Formula & Case & Theory & Remark & BE(C 1s) relative to E$_{vac}$ of the surface prior to adsorption (single-line experimental calibration) [eV] \\
\hline
α-cristobalite SiO$_2$(101) surface with 4.9 single silanol groups per nm² & C atom (in C3H8O3V; bonded to 3 H and C; one of 2 alike) of the adsorbed product of the step O-VO(OiPr)2* + H2O → O-VO(OH)(OiPr)* + iPrOH (earlier: VO(OiPr)3 binds at O-H and loses OiPr as iPrOH), 0.61 nm⁻² coverage & r²SCAN ΔSCF on r²SCAN+rVV10 geometries & its lab check passed, but had no case like this; the product may have lower forms & 290.12 \\